DFT results

1. BaY2S3 (C2/m): r2SCAN density of states within about 0.4 eV of the Fermi energy 0.374 states/eV per atom
2. monoclinic Zn3Hg2Se2Te3 (Cm): Stillinger-Weber (force field) ΘD (elastic) 194.7 K
3. (100) tetragonal CaBe2N2 surface (I4/mcm), 11.1 Å thick film: TASK IP 5.17 eV
4. tetragonal Ti4Fe5Al (P4/mmm): EAM (force field) bulk modulus 120 GPa